Calculated properties

formula, symmetry, method, remark, highest optical phonon frequency at Γ [cm^-1]
ZrTiTa2Si2, P4mm, DFT-PBEsol, without LO-TO splitting, 392
Nb2Os, P-3m1, DFT-HSE06, without LO-TO splitting, 260